Crystal; Space group; Case; Method; Remark; Result
Li2TeS3; P21/c, no. 14; (010) face, 17.0 Å thick; DFT (r2SCAN); -; ionisation energy 6.53 eV
Cu8In; I4/mmm; -; PET-OMat-S (machine-learned potential); -; formation energy per atom 0.02 eV per atom
Hf4CoAg; P4/mmm, no. 123; (110) face, 8.9 Å thick; hybrid DFT (HSE06); -; total magnetic moment per atom 0.12 μ_B/atom
TaVFe4; F-43m, no. 216; neutral Ta-on-vanadium antisite, 24 atoms/cell; PBEsol+DMFT; -; "largest long-lived d-shell local moment in the paramagnetic state 0.779 μ_B; max. d-shell μ_inst 2.033 μ_B"
TiNi5Cu2; I4/mmm, no. 139; neutral missing Ti atom, relative to the pure elements, supercell of 32 atoms; DFT (PBEsol); -; formation enthalpy 4.12 eV
MnZnCr3AlSe8; R3m; -; DFT (PBEsol); -; total magnetic moment per atom 1.00 μ_B/atom
Cu3Au-type TiPt3; -; substitutional Y impurity at the Pt site, substitution level 1/24; hybrid DFT (HSE06); -; DOS within ~0.4 eV of E_F 0.434 states/eV per atom
VSnS4; P21/c, no. 14; -; vdW-DF-cx; -; "DOS within ~0.4 eV of E_F 0.498 states/eV per atom; DOS spin polarization near E_F 25.99 %; largest on-site spin moment 1.232 μ_B"
VCr2Mn; F-43m, no. 216; -; PBEsol+DMFT; -; calculated bandgap 0.00 eV
M-GdTaO4; -; substitutional Hf impurity at the Gd site, substitution level 1/4; SevenNet-l3i5 (machine-learned potential); -; energy of substitution 1.67 eV
Ba2F5; Ibam, no. 72; substitutional Cl impurity at the F site (site 2 of 3), x_Cl = 10%; optB88-vdW; -; DOS within ~0.4 eV of E_F 0.501 states/eV per atom
NbCo2; Fd-3m; In substituting for Nb, 1 in 8; MS-B86bl; -; "DOS within ~0.4 eV of E_F 1.077 states/eV per atom; DOS spin polarization near E_F 0.57 %; net magnetic moment of the simulation cell (spin only) 20.56 μ_B; largest on-site spin moment 1.236 μ_B"
Y4Sn3; I-43d, no. 220; -; DFT (PBEsol); -; DOS within ~0.4 eV of E_F 0.538 states/eV per atom
BaSrAl4; F-43m; neutral Sr-on-Ba antisite, 24-atom cell; DFT-LDA; -; DOS within ~0.4 eV of E_F 0.524 states/eV per atom
Pd8SbP2; C2/m, no. 12; (100) face, 10.6 Å thick; DFT (PBEsol); doubtful: this method may have relaxed the cell to another structure than the given one; DOS within ~0.2 eV of E_F 0.452 states/eV per atom
MgCdZnTe3; Cm, no. 8; (010) face, 4.5 Å thick; hybrid DFT (HSE06); -; surface energy γ 0.23 J/m2